Formula  Space group  System  Method  Remark  Result
trigonal Au₂Pd₂Mo  P3̄m1, no. 164  (101̄0) surface plane, thickness t = 7.2 Å  BLYP  -  N(E) within ~0.2 eV of E_F 0.787 states/eV per atom
tetragonal AlGa₂Zr  I4̄m2, no. 119  (100) surface plane, thickness t = 7.7 Å  HSE  -  N(E) within ~0.2 eV of E_F 0.400 states/eV per atom
triclinic Ga₃AlY₄O₁₂  P1̄, no. 2  -  SCAN0  -  theoretical bandgap 7.44 eV
triclinic GaSeS  P1, no. 1  Vac_Se× (2-fold site), pure-element reservoirs, 36-atom supercell  vdW-DF2  doubtful: it includes the strain energy of another functional's geometry  energy of formation 0.16 eV